zinc-blende BP (F-43m); GW (G₀W₀@PBE); calculated band gap 1.99 eV [measured: band gap = 2.0 eV (298 K)]
antiperovskite Fe3RhN (Pm-3m); revTPSS; volume 11.0 Å³/atom